Computed values

At the RPBE//rev-vdW-DF2 level, Rh(acac)3(ads) on Rh(111) at a precoverage of 23.5 B nm⁻² (1.57 nm² cell, acac: acetylacetonate) (remark: the same calculation in rev-vdW-DF2 missed its lab check on clean surfaces; the surface itself rearranges; the layer has a lower arrangement that the search missed; the search may have missed a lower arrangement of the layer) shows an adsorption energy (negative if bound) of 0.25 eV and a change in adsorption energy from the clean surface (positive if weaker) of -1.30 eV. At the r²SCAN+rVV10//rev-vdW-DF2 level, MoOCl$_3$ adsorbed on Mo(110) with an O precoverage of 5.3 nm⁻² (1.12 nm² surface supercell) (remark: the same calculation in rev-vdW-DF2 missed its lab check on clean surfaces; it may split as it lands) shows an adsorption energy (negative if bound) of -4.77 eV. At the r²SCAN+rVV10 level, MeNH2 adsorbed on bare CoSi2(111), ending in a Si-Co-Si trilayer (coverage 0.91 per nm², intact) (remark: not checked against measurements) shows an adsorption energy (negative if bound) of -1.48 eV. At the RPBE-D3//r²SCAN+rVV10 level, adsorbed SF$_6$ on amorphous InGaZnO$_4$ at an OH coverage of 6.9 groups per nm² (coverage 0.86 × 10¹⁴ cm⁻², molecular state) (remark: not checked against measurements; one small patch, and a learned potential made the glass; the surface is metastable, as it has a lower form) shows an adsorption energy (negative if bound) of -0.28 eV. At the ωB97M-V//r²SCAN+rVV10 level, pyridine adsorbed on Si0.5Ge0.5(100), with OH on each dimer's Si and H on its Ge, on alternate sides of the row (coverage 0.82 per nm², intact) (remark: not checked against measurements; one random arrangement of the alloy) shows an adsorption energy (negative if bound) of -0.76 eV. According to r²SCAN+rVV10, atomic F adsorbed on bare anatase TiO2(101) (coverage of 0.86 nm⁻²) (remark: not checked against measurements) has an adsorption energy (negative if bound) of -1.91 eV and an adsorption energy (against half a free F2 molecule) of -1.04 eV. At the optB88-vdW//rev-vdW-DF2 level, AlCl adsorbed on Al-terminated θ-CuAl2(001) (remark: the same calculation in rev-vdW-DF2 missed its lab check) shows an adsorption energy (negative if bound) of -1.64 eV and a formation energy (against Al(s), HCl(g) and H2(g)) of -1.44 eV. At the RPBE-D3//r²SCAN+rVV10 level, WCl$_6$ on hydroxylated monoclinic ZrO$_2$($\bar{1}$11) with 4.5 bridging OH per nm² (coverage 0.75 × 10¹⁴ cm⁻², molecular state) (remark: not checked against measurements; at best metastable, as a reacted form is lower in r2SCAN+rVV10; a bond of the surface opens) shows an adsorption energy (negative if bound) of -0.98 eV. According to r²SCAN+rVV10//rev-vdW-DF2, adsorbed Cl atom on Cl-precovered Ir(111), precoverage 6.8 × 10¹⁴ cm⁻² (1.03 nm² surface supercell) (remark: the same calculation in rev-vdW-DF2 missed its lab check on clean surfaces) has an adsorption energy (negative if bound) of -3.02 eV and a change in adsorption energy from the clean surface (positive if weaker) of 0.38 eV. According to RPBE//rev-vdW-DF2, SiH2I2 adsorbed on Si-terminated IrSi(011) (axes b < a < c) (remark: the same calculation in rev-vdW-DF2 missed its lab check; some starts fell apart, so it may be short-lived) has an adsorption energy (negative if bound) of 0.25 eV and a formation energy (against HI(g), SiH4(g) and H2(g)) of -0.97 eV. At the rev-vdW-DF2//r²SCAN+rVV10 level, Ru(EtCp)2 adsorbed on β-Si3N4(0001) with 6.0 OH and 6.0 NH per nm² (coverage 0.67 × 10¹⁴ cm⁻², molecular state) (remark: not checked against measurements; the surface is metastable, as it has a lower form) shows an adsorption energy (negative if bound) of -0.73 eV. At the RPBE//rev-vdW-DF2 level, Ru(EtCp)2 adsorbed on Ru(0001) precovered with 0.6 (EtCp) per nm² (1.59 nm² surface supercell) (remark: the same calculation in rev-vdW-DF2 missed its lab check on clean surfaces) shows an adsorption energy (negative if bound) of 0.73 eV and a change in adsorption energy from the clean surface (positive if weaker) of 0.15 eV.